DFT results

We ran hybrid DFT (HSE06) on MgCd₃TeS₃ (P3m1) and found that its theoretical minimum vertical gap between the valence and conduction bands is 0.92 eV and its theoretical band gap in the presence of spin-orbit coupling is 0.61 eV.